Computed values

* amorphous InGaZnO<sub>4</sub> cooled from the melt at 3 K/ps, Ga atom (bonded to 4 O at 1.82 to 1.87 Å), pristine structure from quench run 8: HSE06 on r2SCAN geometries (remark: such values missed their lab check; a learned potential made the glass; the sign means little, as η is near 1) quadrupole coupling C_Q of ⁷¹Ga -14.0 MHz